When lanthanum palladium germanide (La₂Pd₃Ge) (R-3m, #166) is calculated with PET-OMat-S (machine-learned potential), the modulus of rigidity (Hill average) is 14.93 GPa, the VRH-averaged elastic modulus E is 42.52 GPa, the stiffness matrix element C11 is 126.0 GPa, the stiffness matrix element C12 is 75.96 GPa, the stiffness matrix element C13 is 73.13 GPa and the stiffness matrix element C33 is 136.8 GPa. When BaSrSbCl (R3m, #160) is calculated with PET-MAD-S 1.6 (machine-learned potential), the modulus of rigidity (Hill average) is 13.72 GPa, the VRH-averaged elastic modulus E is 34.72 GPa, the stiffness matrix element C11 is 44.76 GPa, the stiffness matrix element C12 is 18.86 GPa, the stiffness matrix element C13 is 14.47 GPa and the stiffness matrix element C33 is 37.85 GPa. When TaTi₂CN₂ (Cm, #8) is calculated with PET-OMat-S (machine-learned potential), the modulus of rigidity (Hill average) is 152.3 GPa, the VRH-averaged elastic modulus E is 380.9 GPa, the Voigt-Reuss-Hill Poisson ratio ν_VRH is 0.250, the speed of sound (longitudinal, polycrystalline) is 7.390 km/s, the isotropic aggregate VS is 4.265 km/s and the Debye temperature (elastic) is 644.5 K. When intermetallic Zr₂AuGa (P4/mmm, #123) is calculated with PET-OMat-S (machine-learned potential), the modulus of rigidity (Hill average) is 37.72 GPa, the VRH-averaged elastic modulus E is 102.0 GPa, the stiffness matrix element C11 is 129.2 GPa, the stiffness matrix element C12 is 101.7 GPa, the stiffness matrix element C13 is 102.8 GPa and the stiffness matrix element C33 is 173.0 GPa. We ran PET-OMat-S (machine-learned potential) on W₂Mo₂SiGe₇ (I4mm, #107) and found that its modulus of rigidity (Hill average) is 128.4 GPa, its VRH-averaged elastic modulus E is 304.5 GPa, its maximum phonon frequency at Γ (simulation cell) is 327.8 cm⁻¹, its mixing enthalpy with respect to P4/mmm WMoGe₄ and P4/mmm WMoSi₄ is 15.51 meV/atom, its Voigt-Reuss-Hill Poisson ratio ν_VRH is 0.186 and its speed of sound (longitudinal, polycrystalline) is 5.771 km/s. We ran Stillinger-Weber (force field) on CdZn₃SeTe₃ (R3m, #160) and found that its modulus of rigidity (Hill average) is 22.93 GPa, its VRH-averaged elastic modulus E is 60.09 GPa, its stiffness matrix element C11 is 83.49 GPa, its stiffness matrix element C12 is 36.72 GPa, its stiffness matrix element C13 is 35.90 GPa and its stiffness matrix element C33 is 91.00 GPa. We ran SevenNet-l3i5 (machine-learned potential) on copper nickel germanide (CuNiGe₄) (R-3m, #166) and found that its modulus of rigidity (Hill average) is 9.96 GPa, its VRH-averaged elastic modulus E is 28.78 GPa, its stiffness matrix element C11 is 97.52 GPa, its stiffness matrix element C12 is 80.10 GPa, its stiffness matrix element C13 is 81.50 GPa and its stiffness matrix element C33 is 101.2 GPa. We ran MACE-MPA-0 (machine-learned potential) on dysprosium cobalt silicide (DyCoSi₃) (I4mm, #107) and found that its modulus of rigidity (Hill average) is 62.20 GPa, its VRH-averaged elastic modulus E is 160.1 GPa, its stiffness matrix element C11 is 202.3 GPa, its stiffness matrix element C12 is 72.68 GPa, its stiffness matrix element C13 is 86.84 GPa and its stiffness matrix element C33 is 233.4 GPa. We ran DFT (PBEsol) on magnesium vanadium oxide (Mg₂VO₄) (C2/m, #12) and found that its modulus of rigidity (Hill average) is 40.20 GPa, its VRH-averaged elastic modulus E is 110.2 GPa, its largest local magnetic moment (spin contribution) is 0.831 Bohr magnetons, its Voigt-Reuss-Hill Poisson ratio ν_VRH is 0.371, its speed of sound (longitudinal, polycrystalline) is 7.578 km/s and its isotropic aggregate VS is 3.427 km/s. We ran SevenNet-0+D3(BJ) (machine-learned potential) on MgGeP₂O₈ (C2/m, #12) and found that its modulus of rigidity (Hill average) is 69.84 GPa, its VRH-averaged elastic modulus E is 168.4 GPa, its Voigt-Reuss-Hill Poisson ratio ν_VRH is 0.206, its speed of sound (longitudinal, polycrystalline) is 7.078 km/s, its isotropic aggregate VS is 4.308 km/s and its Debye temperature (elastic) is 646.0 K. We ran PET-OMAD-S (machine-learned potential) on Ti₄C₂SbP (P-6m2, #187) and found that its modulus of rigidity (Hill average) is 98.38 GPa, its VRH-averaged elastic modulus E is 246.1 GPa, its stiffness matrix element C11 is 265.6 GPa, its stiffness matrix element C12 is 109.8 GPa, its stiffness matrix element C13 is 105.3 GPa and its stiffness matrix element C33 is 312.8 GPa. We ran SevenNet-l3i5 (machine-learned potential) on intermetallic V₂Ir₃Al (P4/mmm, #123) and found that its modulus of rigidity (Hill average) is 71.15 GPa, its VRH-averaged elastic modulus E is 193.7 GPa, its stiffness matrix element C11 is 354.1 GPa, its stiffness matrix element C12 is 148.0 GPa, its stiffness matrix element C13 is 199.7 GPa and its stiffness matrix element C33 is 295.6 GPa. We ran MACE-MPA-0 (machine-learned potential) on CsMgN₃O₆ (R3, #146) and found that its modulus of rigidity (Hill average) is 13.33 GPa, its VRH-averaged elastic modulus E is 34.99 GPa, its stiffness matrix element C11 is 53.31 GPa, its stiffness matrix element C12 is 18.64 GPa, its stiffness matrix element C13 is 20.87 GPa and its stiffness matrix element C33 is 52.13 GPa. When tin silicide (SnSi₂) (C2/m, #12) is calculated with r2SCAN meta-GGA, the modulus of rigidity (Hill average) is 49.75 GPa, the VRH-averaged elastic modulus E is 121.8 GPa, the Voigt-Reuss-Hill Poisson ratio ν_VRH is 0.224, the Vickers hardness predicted by an empirical model is 7.512 GPa and the speed of sound (longitudinal, polycrystalline) is 5.941 km/s. When LiTiPtGa (F-43m) is calculated with MACE-MPA-0 (machine-learned potential), the modulus of rigidity (Hill average) is 66.37 GPa, the VRH-averaged elastic modulus E is 173.4 GPa, the stiffness matrix element C11 is 194.2 GPa, the stiffness matrix element C12 is 127.1 GPa, the stiffness matrix element C44 is 104.6 GPa and the Voigt-Reuss-Hill Poisson ratio ν_VRH is 0.307. When K₂Sn₂Se₅O (P1, #1) is calculated with MACE-MPA-0 (machine-learned potential), the modulus of rigidity (Hill average) is 5.30 GPa, the VRH-averaged elastic modulus E is 14.06 GPa, the Voigt-Reuss-Hill Poisson ratio ν_VRH is 0.327, the speed of sound (longitudinal, polycrystalline) is 2.332 km/s, the isotropic aggregate VS is 1.182 km/s and the Debye temperature (elastic) is 124.5 K.